Calculated properties

Calculations on WSe2 [P63mc] with PET-OMat-S+D3(BJ) (machine-learned potential) yield a total energy per atom referenced to the 2H (trigonal prismatic) polymorph of 3.17 meV per atom.